DFT results

DFT-PBEsol predicts that a neutral gallium interstitial in alpha-GaF$_3$ (32-atom host supercell) has a largest displacement of a host atom of 0.341 Å.
DFT-PBE gives a neutral F interstitial in graphite (C) in P63/mmc (48-atom cell) (remark: doubtful: the moment doesn't fit the electron count, so bands are partly filled on this k-mesh) a cell spin magnetic moment of 0.556 μ_B and a largest local magnetic moment (spin contribution) of 0.055 μ_B.